Calculated properties

[r2SCAN+U] Cu2Ta4O11 in R-3c: bulk modulus K = 170 GPa
[r²SCAN] Cr3CN2 in P4/mmm, no. 123: bulk modulus K = 196 GPa